Computed values

According to r2SCAN, Al2InAs3 in Cmc21, orthorhombic (+0.75% [001] uniaxial strain) has a computed band-gap energy of 1.67 eV.
At the optPBE-vdW level, TaNiPt in C2/m (+1% biaxial strain in the (001) plane) shows a computed band-gap energy of 0.00 eV.
According to SCAN+rVV10, In4AlP3Sb2 in Imm2 (at 2 GPa) has a computed band-gap energy of 0.37 eV.
At the HSE06 level, Lu2CrAlO6 in P4/mmm, tetragonal (remark: not the ground state) shows a computed band-gap energy of 3.04 eV.
According to evGW@r²SCAN, C6H8B2O4 in P-1, triclinic has a computed band-gap energy of 6.48 eV.
According to HSE06, SnGe4C in Cm, monoclinic (-1.5% [001] uniaxial strain) has a computed band-gap energy of 0.00 eV.
According to PBEsol, MgAg2GeSe4 in C2, monoclinic has a computed band-gap energy of 0.42 eV.
According to HSE06, Li5MnPt6 in Immm, orthorhombic (AFM, alternating (110) planes) has a computed band-gap energy of 0.00 eV.
At the HISS level, HfWTi2Si4 in Pmm2 shows a computed band-gap energy of 0.00 eV.
According to HSE06, K3Na2AuO2Te in P-4m2, tetragonal (biaxially strained by +2% in the (001) plane) has a computed band-gap energy of 2.64 eV.
At the r2SCAN level, CuW8 in I4/mmm, tetragonal shows a computed band-gap energy of 0.00 eV.
At the optB88-vdW level, Pt3S5Se in R3, rhombohedral (at the lattice parameters of Mo3S5Se) shows a computed band-gap energy of 0.86 eV.
At the rev-vdW-DF2 level, WV3S4Se2Te2 in P3m1, trigonal shows a computed band-gap energy of 0.00 eV.
At the LDA level, Zr3GaC in Cmcm, orthorhombic shows a computed band-gap energy of 0.00 eV.
According to WC, Sc2TiO in P63/mmc, hexagonal has a computed band-gap energy of 0.00 eV.
At the HSE06 level, Lu2ScAlO6 in C2/m (+1.5% uniaxial strain along [010]) shows a computed band-gap energy of 5.54 eV.
At the r2SCAN level, RuAlO3 in R-3, rhombohedral shows a computed band-gap energy of 0.00 eV.
Measurements on B (β-rhombohedral, R-3m) find a band gap of 1.5 eV (approximate). According to PBE0, alpha-rhombohedral B has a computed band-gap energy of 2.73 eV.
According to r2SCAN, Cu2NiSn in P4/mmm, tetragonal (-1.5% [110] uniaxial strain) has a computed band-gap energy of 0.00 eV.
According to r²SCAN+rVV10, HfPd2Se6 in C2/m, monoclinic (remark: doubtful: the gap is so narrow that the bands may be crossed or inverted) has a computed band-gap energy of 0.03 eV.
At the r2SCAN level, HfWO5 in Pm, monoclinic shows a computed band-gap energy of 0.78 eV.
According to AM05, ZnGa2SnO6 in R3 has a computed band-gap energy of 1.89 eV.
At the PBEsol level, Cd2Mg4S5Se in P3m1, trigonal ([11-20]–[0001] shear strain: +4.5%) shows a computed band-gap energy of 1.26 eV.
At the PBEsol level, Mg2BeCd3S6 in P3m1, trigonal shows a computed band-gap energy of 1.52 eV.